Computed values

We ran r²SCAN on CuInTiSe3 (space group P21/m) and found that its Ti 3d-band center vs. EF (occupied states) is -3.01 eV, its selenium 4p occupation number per atom is 4.6 and its Se 4p-band center vs. EF (occupied states) is -3.62 eV.

When La2Ru2Sn2N (space group C2/m) is calculated with r²SCAN, the mean interband ε″ (800–2500 nm) is 27.